{"formula": "ZrAu₃Al₂", "sg": "P6₃/mmc, No. 194", "case": "Pt replacing Au (11-fold site), 1/18 substitution", "xc": "DFT-LDA", "density of states within about 0.4 eV of the Fermi level [states/eV per atom]": 0.421}
{"formula": "MgRh₂Al", "sg": "P4/mmm, No. 123", "xc": "MS-B86bl", "density of states within about 0.4 eV of the Fermi level [states/eV per atom]": 0.297}
{"formula": "Ta₃ReS₆Se₂", "sg": "Cm, No. 8", "case": "P replacing Se, 1/4 substitution", "xc": "rVV10", "density of states within about 0.4 eV of the Fermi level [states/eV per atom]": 0.366}
{"formula": "Ba₃BiO", "sg": "R3̄m, No. 166", "xc": "DFT (PBEsol)", "density of states within about 0.4 eV of the Fermi level [states/eV per atom]": 0.521}
{"formula": "BaCaLa₂Rh", "sg": "P2/m, No. 10", "xc": "r²SCAN+D3(BJ)-ATM", "density of states within about 0.4 eV of the Fermi level [states/eV per atom]": 0.968}
{"formula": "rock salt ZrC", "sg": "Fm3̄m, No. 225", "case": "S replacing C, 1/16 substitution", "xc": "DFT (r2SCAN)", "density of states within about 0.4 eV of the Fermi level [states/eV per atom]": 0.175}
{"formula": "Mg3IrZn8", "sg": "P3m1", "xc": "DFT (PBEsol)", "density of states within about 0.4 eV of the Fermi level [states/eV per atom]": 0.267}
{"formula": "AgCu₄", "sg": "P4/nmm, No. 129", "case": "Co replacing Cu (site 3 of 4), Co doping level: 6.25%", "xc": "DFT (PBEsol)", "density of states within about 0.4 eV of the Fermi level [states/eV per atom]": 0.438, "spin polarisation near the Fermi level [%]": -29.61, "net spin moment of the cell [μB]": 1.356, "largest spin moment on one atom [μB]": 1.405}
{"formula": "Mg₂Y₃Au₃Zn", "sg": "Cm, No. 8", "case": "neutral Au vacancy (next to 2 Mg, 6 Y and 1 Zn), simulation box of 27 atoms", "xc": "r²SCAN-L", "density of states within about 0.4 eV of the Fermi level [states/eV per atom]": 0.726}
{"formula": "InAl₅P₃As₃", "sg": "P3m1, No. 156", "case": "Sn replacing Al (site 4 of 5), Sn doping level: 6.67%", "xc": "rMGGAC", "remark": "doubtful: the run may have ended in a false, metastable or unconverged electronic or spin state", "density of states within about 0.4 eV of the Fermi level [states/eV per atom]": 0.148}
{"formula": "TaNbNi", "sg": "Fmmm", "case": "Pd substituting for Ni, 1 in 12", "xc": "r²SCAN+SOC", "density of states within about 0.4 eV of the Fermi level [states/eV per atom]": 0.903}
{"formula": "Fe5Al", "sg": "C2/m", "case": "Mn substituting for Fe (next to 8 Fe), 1 in 20", "xc": "DFT (r2SCAN)", "density of states within about 0.4 eV of the Fermi level [states/eV per atom]": 0.601, "spin polarisation near the Fermi level [%]": -37.18, "net spin moment of the cell [μB]": 51.26, "largest spin moment on one atom [μB]": 3.207}